Q: What does LDA give for ordered Sr0.25Ba0.75S in P4/mmm?
A: The calculated band gap Eg is 2.0 eV.

Q: What does rMS-RPBEl give for InAl5P4Bi2 in P3m1?
A: The calculated band gap Eg is 0.0 eV.

Task: estimate the mBEEF result for WRu3Si4 in R3 (same cell size and shape as WRu3Ge4).
Answer: calculated band gap Eg 0.0 eV

Task: estimate the HSE06 result for Ba2HfZrO6 in Fm-3m (biaxially strained by -1% in the (001) plane).
Answer: calculated band gap Eg 4.9 eV